First-principles data

We ran N12 on zeta-V4C3 and found that its electronic DOS in a window of about ±0.2 eV centered on the Fermi energy is 0.526 states/eV per atom.

We ran r2SCAN meta-GGA on a (100) thin film of Co3FeSc4 (around 9 Å thick, {110} surface in the parent cubic setting) and found that its electronic DOS in a window of about ±0.2 eV centered on the Fermi energy is 0.645 states/eV per atom, its electron spin polarization in an energy window around E_F is -41.69 % and its largest local spin magnetic moment μ_spin is 2.409 μ_B.

We ran HSE06 hybrid DFT on a (100)-oriented orthorhombic GaIrSc surface [Pnma] (film thickness 6.3 Å) and found that its electronic DOS in a window of about ±0.2 eV centered on the Fermi energy is 0.492 states/eV per atom.

We ran r2SCAN meta-GGA on a (110)-oriented tetragonal Al3Ni2Ru3Ti2 surface [P4mm] (film thickness 4.3 Å) and found that its electronic DOS in a window of about ±0.2 eV centered on the Fermi energy is 0.691 states/eV per atom.

We ran WC on a (110) thin film of TlSr (slab thickness of about 8 Å) and found that its electronic DOS in a window of about ±0.2 eV centered on the Fermi energy is 0.868 states/eV per atom.

We ran r2SCAN meta-GGA on a (111)-oriented cubic Ga6NiLa2 surface [Fm-3m] (film thickness 10.2 Å) and found that its electronic DOS in a window of about ±0.2 eV centered on the Fermi energy is 0.515 states/eV per atom.

We ran DFT (PBEsol) on a (11-20)-oriented trigonal BiRu2O6 surface [P-31m] (film thickness 7.8 Å) and found that its electronic DOS in a window of about ±0.2 eV centered on the Fermi energy is 0.881 states/eV per atom.

When the (110) surface of RuB2 [Pmmn] (9.7 Å film) is calculated with DFT (PBEsol), the electronic DOS in a window of about ±0.2 eV centered on the Fermi energy is 0.346 states/eV per atom.

When a (100)-oriented tetragonal NiRh2Mg surface [I-4m2] (film thickness 3.7 Å) is calculated with vdW-DF, the electronic DOS in a window of about ±0.2 eV centered on the Fermi energy is 1.606 states/eV per atom.

We ran SCAN+rVV10 on the (110) surface of Y3PdCu2 [P4/mmm] (9.7 Å film) and found that its electronic DOS in a window of about ±0.2 eV centered on the Fermi energy is 0.807 states/eV per atom.

We ran r2SCAN meta-GGA on a (110) thin film of RuY2Ca (thickness t ≈ 10 Å (ordered-cell indices)) and found that its electronic DOS in a window of about ±0.2 eV centered on the Fermi energy is 0.882 states/eV per atom.

When a (11-20)-oriented rhombohedral CuNi3 surface [R-3m] (film thickness 4.9 Å) is calculated with r2SCAN meta-GGA, the electronic DOS in a window of about ±0.2 eV centered on the Fermi energy is 0.859 states/eV per atom, the electron spin polarization in an energy window around E_F is -57.27 % and the largest local spin magnetic moment μ_spin is 0.903 μ_B.

When the (100) surface of CaMg5Ag2 [Immm] (5.4 Å film) is calculated with r2SCAN meta-GGA (remark: doubtful), the electronic DOS in a window of about ±0.2 eV centered on the Fermi energy is 0.443 states/eV per atom.

We ran DFT (PBEsol) on a (010)-oriented orthorhombic PdRh5Mn6 surface [Cmmm] (film thickness 6.4 Å) and found that its electronic DOS in a window of about ±0.2 eV centered on the Fermi energy is 1.082 states/eV per atom, its electron spin polarization in an energy window around E_F is 38.65 % and its largest local spin magnetic moment μ_spin is 3.855 μ_B.

We ran DFT (PBEsol) on a (110) thin film of GaZn2Au (≈7 Å thick, Au → Hf substitution at the outermost Au sites) and found that its electronic DOS in a window of about ±0.2 eV centered on the Fermi energy is 0.525 states/eV per atom.

When a (10-10)-oriented hexagonal Sn3Pd2Y3 surface [P-62m] (film thickness 13.1 Å) is calculated with DFT (PBEsol) (remark: doubtful), the electronic DOS in a window of about ±0.2 eV centered on the Fermi energy is 0.629 states/eV per atom.

When a (100)-oriented tetragonal Mn4UP2 surface [P4_2/mnm] (film thickness 10.4 Å) is calculated with DFT-LDA (remark: doubtful: the cells may be in different spin or electronic states, so their differences needn't come from the stated change), the electronic DOS in a window of about ±0.2 eV centered on the Fermi energy is 1.636 states/eV per atom.

When the (100) surface of Ta4AlSi [I422] (9.3 Å film) is calculated with HSE12s, the electronic DOS in a window of about ±0.2 eV centered on the Fermi energy is 0.643 states/eV per atom.

We ran OFR2 on a two-dimensional crystal of rhombohedral Hf2PSe2 [R-3m] (thickness of 2 layers) and found that its electronic DOS in a window of about ±0.2 eV centered on the Fermi energy is 0.313 states/eV per atom.

When cubic GaCuIrV [F-43m] is calculated with BEEF-vdW, the electronic DOS in a window of about ±0.2 eV centered on the Fermi energy is 0.360 states/eV per atom and the mean Fermi velocity ⟨v_F⟩ is 1.590 10⁵ m/s.

We ran DFT (PBEsol) on a (001)-oriented cubic NiBaSb surface [P2_13] (film thickness 13.6 Å) and found that its electronic DOS in a window of about ±0.2 eV centered on the Fermi energy is 0.608 states/eV per atom.

When a (110)-oriented tetragonal AlCu2Ta surface [P4mm] (film thickness 6.0 Å) is calculated with r2SCAN meta-GGA, the electronic DOS in a window of about ±0.2 eV centered on the Fermi energy is 0.590 states/eV per atom.

When a (110)-oriented tetragonal Au4Ta surface [I4/mmm] (film thickness 4.1 Å) is calculated with r2SCAN+D3(BJ) (remark: doubtful), the electronic DOS in a window of about ±0.2 eV centered on the Fermi energy is 0.678 states/eV per atom.

We ran r2SCAN+SOC on the (110) surface of CrTaC2 [P4/mmm] (6.5 Å film) and found that its electronic DOS in a window of about ±0.2 eV centered on the Fermi energy is 0.501 states/eV per atom, its largest local spin magnetic moment μ_spin is 2.647 μ_B and its largest single-atom μ_orb (magnitude) is 0.009 μ_B.